DFT results

## AgAuSn2Sb2 (Pca21, #29)
optPBE-vdW results
remark: doubtful: it includes the strain energy of another functional's geometry
enthalpy of mixing ΔH_mix from the Pbca end members AuSnSb and AgSnSb: 19.48 meV atom⁻¹